Calculated properties

formula, symmetry, system, method, remark, result
AgCu3, P4/mmm, "(1 1 0)-oriented surface, 7.6 Å film", HSE12, -, calculated E_g 0.00 eV
Ag3SbO4, P-43n, -, MACE-MPA-0 (machine-learned potential), -, Voigt–Reuss–Hill shear modulus 8.42 GPa; isotropic Young's modulus in the Voigt–Reuss–Hill (VRH) scheme 24.32 GPa; elastic modulus C11 93.83 GPa; elastic modulus C12 61.60 GPa; elastic modulus C44 5.28 GPa; highest Gamma-point phonon wavenumber of the calculated cell 599.9 cm⁻¹
In2Ag4BiSb, Amm2, -, PET-OMAD-S (machine-learned potential), -, Voigt–Reuss–Hill shear modulus 14.60 GPa; isotropic Young's modulus in the Voigt–Reuss–Hill (VRH) scheme 40.86 GPa; highest Gamma-point phonon wavenumber of the calculated cell 147.8 cm⁻¹; ν_H 0.399; aggregate compressional wave velocity V_P 3.011 km s⁻¹; transverse acoustic velocity v_T in polycrystalline form 1.234 km s⁻¹
SnGe2SiSe4S4, P2, -, r2SCAN meta-GGA, -, compression modulus 21 GPa
Cs4PtO4, C2/m, "(010) surface, 13.2 Å film", DFT-LDA, -, average DOS within approximately ±0.2 eV of the Fermi level 1.250 states/eV per atom
Ca3Bi2Sb, P63/mcm, "(10-10) surface, 14.3 Å film", r2SCAN meta-GGA, doubtful, vacuum work function 3.88 eV
Ba5In2Sn, Fmmm, "neutral Sn-on-In antisite (site 1 of 2), 32-atom cell", HSE06 hybrid DFT, -, average DOS within approximately ±0.4 eV of the Fermi level 0.769 states/eV per atom
Sc5InN6, Pmmm, "neutral Sc vacancy defect (site 2 of 3), 48-atom cell", SCAN+rVV10, "doubtful: the moment doesn't fit the electron count, so bands are partly filled on this k-mesh", net μ_spin per cell 2.366 μB; highest spin moment of any atom 0.254 μB
Rb2KCoH6, Fm-3m, -, DFT (PBEsol), -, m_e* 0.78 m_e
TiTa2W2Mo4, C2/m, "(1 0 0)-oriented surface, 6.4 Å film", r2SCAN meta-GGA, -, surface energy 3.36 J/m2
HfV2O7, Pa-3, "Sb substituting for Hf, 1 in 4", rev-vdW-DF2, doubtful, net μ_spin per cell 0.006 μB; highest spin moment of any atom 0.001 μB
beta1-Cu3Al, Fm-3m, "Zn substituting for Cu (next to 8 Cu), 8.33% Zn", r2SCAN meta-GGA, doubtful, average DOS within approximately ±0.4 eV of the Fermi level 0.291 states/eV per atom
Sc6Zn5Sn, -, "(010) film, about 7 Å thick ({110} on the underlying cubic axes), with Lu for the outermost Sc", DFT (PBEsol), -, mean NN distance 2.863 Å; distance between the outermost atomic planes 5.140 Å; first-neighbor distance from a substitutional site to the film's host atoms 2.885 Å
Na2SVO4F3, P-1, "neutral Na vacancy (next to 2 F and 5 O), 44-atom cell, from the pure elements", r2SCAN meta-GGA, -, energy of formation 3.66 eV
La2Pt2NiPd7, C2/m, -, r2SCAN meta-GGA, -, transverse acoustic velocity v_T in polycrystalline form 2.171 km s⁻¹; Debye temperature Θ_D from the average sound velocity 277.0 K
CoPt2, I41/amd, "(1 1 0)-oriented surface, 4.0 Å film", DFT (PBEsol), -, vacuum work function 4.99 eV